Calculated properties

With GFN1-xTB (tight binding), we obtain for ordered Zr$_{0.25}$Ti$_{0.75}$O$_{2}$ (P$\bar{4}$m2, no. 115) (+1.2% biaxial strain parallel to (001)) a cell volume per atom of 11 Å³ per atom. With GGA-PBE, we obtain for Hg6ZnSeTe6 (R3m) (+1% biaxial strain in the (0001) plane) a total energy per atom referenced to zero strain of 1.350 meV per atom and an average in-plane normal stress (+ tensile, − compressive) of 0.656 GPa.